According to SevenNet-l3i5 (machine-learned potential), a neutral missing Pt atom in tetragonal Rh4PtGa5 (space group P4/mmm, #123) (40-atom cell, chemical potentials of the pure elements) has a defect formation energy of 0.75 eV.